First-principles data

crystal, case, method, remark, result
a-Ga-Zn-O (cation ratio Ga:Zn = 2:1), "Ga atom (bonded to 4 O; 3.37 Å from the defect) at interstitial H (charge -1; as H on metal; nearest metals Zn at 1.7 Å, Ga at 1.7 Å, Ga at 2.8 Å, Ga at 3.0 Å and Ga at 3.4 Å)", r2SCAN meta-GGA, such values missed their lab check; a learned potential made the glass; usually not the lowest form at this charge, quadrupole coupling C_Q of ⁷¹Ga 7.3 MHz; field-gradient asymmetry η 0.68
amorphous 1:2:1 indium-gallium-zinc oxide, "Ga atom (bonded to 5 O at 1.86 to 2.03 Å), undefected host, quenched structure no. 7", r2SCAN with semicore states, such values missed their lab check; a learned potential made the glass, quadrupole coupling C_Q of ⁷¹Ga -16.3 MHz
a-In-Ga-O (cation ratio In:Ga = 1:5), "Ga atom (with a share of the trapped electrons; neighbours O at 1.86, 1.95 and 1.97 Å; nearest metal In at 2.62 Å; 1.04 Å from the defect) at an O vacancy (charge 0; the missing O was bonded to 2 In and 2 Ga; nearest metals Ga at 1.0 Å, Ga at 2.2 Å, In at 2.2 Å, In at 2.8 Å and Ga at 3.2 Å)", r2SCAN meta-GGA, such values missed their lab check; a learned potential made the glass, quadrupole coupling C_Q of ⁷¹Ga -17.9 MHz; field-gradient asymmetry η 0.89
a-Ga-Zn-O (cation ratio Ga:Zn = 5:1), "Ga atom (neighbours O at 1.85, 1.89, 1.91 and 1.93 Å; nearest metal Ga at 3.05 Å; 3.97 Å from the defect) at an O vacancy (charge +2; the missing O was bonded to 3 Ga; nearest metals Ga at 1.9 Å, Ga at 2.8 Å, Ga at 2.9 Å, Ga at 3.1 Å and Ga at 3.6 Å)", HSE06 on r2SCAN geometries, such values missed their lab check; a learned potential made the glass; includes a lasting rearrangement of the glass, quadrupole coupling C_Q of ⁷¹Ga -10.5 MHz; field-gradient asymmetry η 0.78
amorphous Ga2O3, "Ga atom (bonded to 4 O; 3.90 Å from the defect) at an O vacancy holding two H (charge +2; as one H on metal and a hydroxyl; the missing O was bonded to 3 Ga; nearest metals Ga at 1.8 Å, Ga at 1.9 Å, Ga at 2.3 Å, Ga at 3.0 Å and Ga at 3.7 Å)", HSE06 on r2SCAN geometries, such values missed their lab check; a learned potential made the glass, quadrupole coupling C_Q of ⁷¹Ga 19.9 MHz
amorphous In-Ga oxide (In:Ga = 1:2), "Ga atom (bonded to 4 O at 1.80 to 1.91 Å) (the 3rd highest in coupling of 3 such), defect-free, quenched sample 7", r2SCAN with semicore states, "such values missed their lab check; a learned potential made the glass; the sign means little, as η is near 1", quadrupole coupling C_Q of ⁷¹Ga -20.8 MHz
amorphous 1:3:6 indium-gallium-zinc oxide, "Ga atom (bonded to 4 O; 2.87 Å from the defect) at an O vacancy holding one H (charge +1; as H on metal; the missing O was bonded to 1 Ga and 3 Zn; nearest metals Zn at 1.7 Å, Zn at 2.1 Å, Ga at 2.7 Å, Zn at 2.7 Å and Ga at 3.5 Å)", HSE06 on r2SCAN geometries, such values missed their lab check; a learned potential made the glass, quadrupole coupling C_Q of ⁷¹Ga 13.3 MHz
amorphous 1:3:2 indium-gallium-zinc oxide, "Ga atom (bonded to 4 O; 3.48 Å from the defect) at interstitial H (charge -1; as H on metal; nearest metals In at 1.8 Å, In at 2.3 Å, Ga at 2.4 Å, Ga at 2.7 Å and Ga at 3.1 Å)", r2SCAN meta-GGA, such values missed their lab check; a learned potential made the glass; usually not the lowest form at this charge; includes a lasting rearrangement of the glass, quadrupole coupling C_Q of ⁷¹Ga -12.4 MHz; field-gradient asymmetry η 0.49
amorphous 1:4:1 indium-gallium-zinc oxide, "Ga atom (bonded to 5 O; 3.61 Å from the defect) at an O vacancy with one H 2.6 Å away (charge -1; as H on metal; the missing O was bonded to 1 In and 2 Ga; the metals nearest to the vacant site are Ga at 1.4 Å, In at 1.9 Å, Ga at 2.1 Å, Zn at 3.1 Å and Ga at 3.4 Å)", HSE06 on r2SCAN geometries, "such values missed their lab check; a learned potential made the glass; metals trap two of the electrons, and in HSE06 such forms are almost never as stable as charge +1", quadrupole coupling C_Q of ⁷¹Ga 26.1 MHz
amorphous 3:1:1 indium-gallium-zinc oxide, "Ga atom (with a share of the trapped electrons; neighbours O at 1.82, 1.87 and 1.94 Å; nearest metal In at 2.59 Å; 2.11 Å from the defect) at an O vacancy holding one H (charge -1; as H on metal; the missing O was bonded to 2 In, 1 Ga and 1 Zn; nearest metals Zn at 2.0 Å, Ga at 2.1 Å, In at 2.3 Å, In at 2.5 Å and In at 3.2 Å)", LAK on r2SCAN geometries, "such values missed their lab check; a learned potential made the glass; it may ionize in a larger cell; metals trap two of the electrons, and in HSE06 such forms are almost never as stable as charge +1", quadrupole coupling C_Q of ⁷¹Ga 27.2 MHz; field-gradient asymmetry η 0.18
amorphous In-Ga-Zn oxide (In:Ga:Zn = 4:1:1), "Ga atom (bonded to 4 O; 3.06 Å from the defect) at interstitial H (charge -1; as a hydroxyl; nearest metals In at 2.6 Å, In at 2.6 Å, In at 2.7 Å, Ga at 3.1 Å and In at 3.1 Å)", LAK on r2SCAN geometries, "such values missed their lab check; a learned potential made the glass; metals trap two of the electrons, and in HSE06 such forms are almost never as stable as charge +1; includes a lasting rearrangement of the glass", quadrupole coupling C_Q of ⁷¹Ga 11.6 MHz
a-Ga-Zn-O (cation ratio Ga:Zn = 1:1), "Ga atom (bonded to 5 O at 1.85 to 2.18 Å), undefected host, quenched structure no. 5", r2SCAN with semicore states, such values missed their lab check; a learned potential made the glass, quadrupole coupling C_Q of ⁷¹Ga -19.2 MHz
amorphous 10:1:1 indium-gallium-zinc oxide, "Ga atom (bonded to 4 O; 2.57 Å from the defect) at interstitial H (charge -1; as H on metal; nearest metals In at 1.9 Å, In at 2.1 Å, Ga at 2.3 Å, Ga at 2.6 Å and In at 2.8 Å)", LAK on r2SCAN geometries, such values missed their lab check; a learned potential made the glass; usually not the lowest form at this charge, quadrupole coupling C_Q of ⁷¹Ga 17.0 MHz
amorphous InGaZnO4 generated with a cooling rate of 270 K/ps, "Ga atom (bonded to 5 O; to 4 O without the defect; 3.85 Å from the defect) at an O vacancy with one H 3.0 Å away (charge -1; as H on metal; the missing O was bonded to 1 In, 1 Ga and 1 Zn; the metals nearest to the vacant site are Zn at 1.6 Å, In at 2.0 Å, Ga at 2.5 Å, Zn at 3.1 Å and Zn at 3.5 Å)", HSE06 on r2SCAN geometries, "such values missed their lab check; a learned potential made the glass; it may ionize in a larger cell; metals trap two of the electrons, and in HSE06 such forms are almost never as stable as charge +1; includes a lasting rearrangement of the glass; the sign means little, as η is near 1", quadrupole coupling C_Q of ⁷¹Ga -17.2 MHz
amorphous Ga-Zn oxide (Ga:Zn = 1:5), "Ga atom (bonded to 4 O at 1.81 to 1.94 Å), defect-free, quenched sample 4", r2SCAN with semicore states, such values missed their lab check; a learned potential made the glass, quadrupole coupling C_Q of ⁷¹Ga 23.3 MHz
a-In-Ga-O (cation ratio In:Ga = 3:1), "Ga atom (bonded to 4 O; 2.34 Å from the defect) at interstitial H (charge -1; as a hydroxyl; nearest metals Ga at 2.3 Å, In at 2.6 Å, In at 2.8 Å, Ga at 3.0 Å and In at 3.3 Å)", LAK on r2SCAN geometries, "such values missed their lab check; a learned potential made the glass; the structure isn't a minimum in HSE06; it may ionize in a larger cell; metals trap two of the electrons, and in HSE06 such forms are almost never as stable as charge +1; includes a lasting rearrangement of the glass", quadrupole coupling C_Q of ⁷¹Ga -13.2 MHz